Simulation summary

Ru(0001) surface covered by disordered RuO2 with 3.8 OH/nm² (Ru native-oxide model), reaction Ru(tmm)(CO)3 → Ru(CO)3* + tmm* (Ru(tmm)(CO)3 = tricarbonyl(trimethylenemethane)ruthenium), 1.57 nm² cell
functional: RPBE//r²SCAN+rVV10
remark: r2SCAN+rVV10 missed its lab check on barriers; includes a change of the surface's moments; its electronic state is in doubt; one patch of a glass that a learned potential made; the adsorbed molecule has a nearly broken bond
activation barrier (from the adsorbed state): 1.38 eV

gaseous AgF2⁻, singlet, anion of: silver difluoride
functional: ωB97X-D3(BJ)
zero-point energy: 0.069 eV